DFT results

## GaN(000-1):H, neutral Ca atom on Ga's site, H on three top atoms in four, 1.05 nm² cell
r²SCAN+rVV10 results
remark: the polar slab has an unscreened field
mean length of the Ca atom's bonds to the host (in the second atomic layer): 2.25 Å
mean length of the Ca atom's bonds to the host (in the sixth atomic layer): 2.22 Å